## WMoO6 (P4mm)
LDA results
remark: doubtful
lattice constant a: 5.283 Å
mean nearest-neighbor separation: 1.814 Å

## tetragonal Ga₄PAs₃ (I4̄2m), -4.5% biaxial strain parallel to (001)
PET-OMat-S (machine-learned potential) results
total energy per atom referenced to zero strain: 34.34 meV/atom
average in-plane stress (σxx + σyy)/2 (tensile > 0): -5.681 GPa

## monoclinic Li₂GaAlO₄ (C2/m)
LDA results
computed VBM–CBM gap: 4.77 eV

## tetragonal PdRu₂Si₃ (P4mm)
PBEsol results
average DOS within approximately ±0.4 eV of the Fermi level: 0.503 states/eV per atom

## NiAs-type NiTe, -1% biaxial strain parallel to (0001)
PW91 results
average DOS within approximately ±0.2 eV of the Fermi level: 0.623 states/eV per atom
mean Fermi velocity ⟨vF⟩: 4.797 10⁵ m/s
total energy per atom referenced to zero strain: 2.150 meV/atom
average in-plane stress (σxx + σyy)/2 (tensile > 0): -1.804 GPa

## trigonal LaScO₃ (P3̄m1)
PBE results
remark: without LO-TO splitting
top zone-centre optical mode: 607 cm⁻¹

## Pb6SSe3Te2 (Pm), -1.5% uniaxial strain along [001]
PBEsol results
distance from Se to its farthest first-shell neighbor: 3.092 Å
avg. transverse strain εT: 0.528 %

## B2 LiHg
MACE-MPA-0 (machine-learned potential) results
formation energy: -0.37 eV per atom
observed: formation enthalpy = -20.8 kcal/mol

## orthorhombic Pb₃CdTe₄ (Imma)
r2SCAN results
formation energy: -0.46 eV per atom

## trigonal Mg₄GeSiO₈ (P3m1)
PBEsol results
remark: without LO-TO splitting
top zone-centre optical mode: 933 cm⁻¹

## trigonal Bi₂O₃ (P3̄m1)
PBE results
reciprocal of the direction-averaged inverse hole effective mass: 1.098 mₑ

## CuAlF4 (Cmmm)
PBE+D3(BJ) results
computed lowest direct bandgap: 0.589 eV

## monoclinic WMoS₂Se₂ (Pm), +1.5% uniaxial strain parallel to [100]
SevenNet-l3i5+D3(BJ) (machine-learned potential) results
atomic volume: 18.4 Å³/atom

## SnGe2O3 (P4/mmm)
PBEsol results
atomic volume: 13.4 Å³/atom

## stranskiite (CuZn₂As₂O₈), +0.75% biaxial strain parallel to (010)
PBEsol results
remark: doubtful
computed VBM–CBM gap: 0.61 eV

## cubic RbCl (Pm3̄m)
PBE results
computed lowest direct bandgap: 5.231 eV
observed: RbCl (rocksalt, Fm-3m): band gap = 8.2 eV (80 K, direct, Γ15(3/2)-Γ1 interband threshold, optical absorption)

## rhombohedral HfNb₄C₅ (R3̄m)
MACE-MPA-0 (machine-learned potential) results
bulk modulus B0: 320 GPa

## tetragonal Ti₂CO₂ (I4̄m2), at 9 gigapascals
PBEsol results
volume change: -11.04 %

## MnCo2Pt (Pmm2)
PET-OMat-S (machine-learned potential) results
Hill-averaged shear modulus GH: 65.64 GPa
E_Hill: 170.1 GPa
VRH Poisson's ratio: 0.295
longitudinal wave speed cL in a polycrystal: 4.347 km/s
isotropic aggregate VS: 2.343 km/s
θD from the mean sound velocity: 333.1 K

## orthorhombic CaCuO₂ (Cmme), lattice parameters set to CaAgO₂ values
PBE+D4 results
average DOS within approximately ±0.4 eV of the Fermi level: 0.280 states/eV per atom

## tetragonal CeTi₂Ga₂Sb (P4mm)
MACE-MPA-0 (machine-learned potential) results
formation energy: -0.31 eV per atom

## Cd2Zn2S3Se (P3m1), +1.5% biaxial strain in the (0001) plane
PBEsol results
total energy per atom referenced to zero strain: 3.144 meV/atom
average in-plane stress (σxx + σyy)/2 (tensile > 0): 1.630 GPa

## orthorhombic CsLuTi₂O₆ (Amm2), at 4.5 gigapascals
mBJ results
reciprocal of the direction-averaged inverse hole effective mass: 1.661 mₑ

## Lu (P63/mmc)
PBE results
average DOS within approximately ±0.2 eV of the Fermi level: 1.740 states/eV per atom
mean Fermi velocity ⟨vF⟩: 2.928 10⁵ m/s

## CoVS2Br2, sheet, +1.5% biaxial strain in its plane
LDA results
mean nearest-neighbor separation: 2.315 Å
geometric thickness (center to center of the outermost atoms): 5.551 Å
shortest center-to-vertex distance in the V coordination polyhedron: 2.346 Å
distance from V to its farthest first-shell neighbor: 2.481 Å

## hexagonal CaCdZn₁₀ (P6/mmm), +3.6% uniaxial strain parallel to [112̄0]
PBE results
atomic volume: 17.7 Å³/atom

## GeGaSbTe₄, free-standing 2D crystal, ε_biax = +2.4% in plane
RPBE+SOC results
remark: doubtful
conduction band minimum below the vacuum level: 4.87 eV

## orthorhombic SnGe₂N₄ (Imma), -2% biaxial strain parallel to (001)
PBEsol results
total energy per atom referenced to zero strain: 10.40 meV/atom
average in-plane stress (σxx + σyy)/2 (tensile > 0): -7.798 GPa

## Ir5Sn7 (I4mm), +1.5% uniaxial strain along [001]
MACE-MPA-0 (machine-learned potential) results
atomic volume: 20.4 Å³/atom

## monoclinic GaB₂N₂P (Cm)
r2SCAN results
remark: doubtful
reciprocal of the direction-averaged inverse hole effective mass: 0.474 mₑ

## orthorhombic RbCoAsO₄ (Pna2₁)
PBE+U results
lattice constant a: 9.037 Å
length of lattice vector b: 9.497 Å
lattice parameter c: 5.724 Å

## orthorhombic HfZr₃O₈ (Amm2)
r2SCAN results
atomic volume: 11.2 Å³/atom